First-principles data

| formula | symmetry | case | experimental value | method | isotropic Eliashberg T_c [K] |
|---|---|---|---|---|---|
| cubic Laves phase LaAl2 | Fd-3m | - | superconducting temperature 3.23 K | isotropic Eliashberg theory in PBEsol | 2.8 |
| Pt2Ge | I4/mmm | - | - | isotropic Eliashberg theory in r²SCAN | 0.0 |
| Nb3SiC | No. 63 | - | - | isotropic Eliashberg theory in r²SCAN | 1.2 |
| D022 NbAl3 | No. 139 | - | NbAl3 (tI8 (Al3Ti type), I4/mmm): superconducting temperature 0.64 K | isotropic Eliashberg theory in PBEsol | 0.0 |
| Ga4Se3S2 | C2/m | - | - | isotropic Eliashberg theory in PBEsol | 1.0 |
| LiMgGe | No. 216 | spin-orbit: if heavy | - | isotropic Eliashberg theory in r²SCAN | 0.8 |
| Sc3PbS | No. 63 | - | - | isotropic Eliashberg theory in r²SCAN | 1.5 |
| Y2ZrN3 | No. 71 | - | - | isotropic Eliashberg theory in r²SCAN | 0.9 |
| LaNiGe2 | No. 63 | - | - | isotropic Eliashberg theory in r²SCAN | 0.3 |
| Ca4In2N | I41/amd | - | - | isotropic Eliashberg theory in r²SCAN | 0.0 |
| Nb4GaC2 | No. 63 | - | - | isotropic Eliashberg theory in r²SCAN | 0.7 |
| Y4ThAs5 | No. 87 | - | - | isotropic Eliashberg theory in r²SCAN | 0.0 |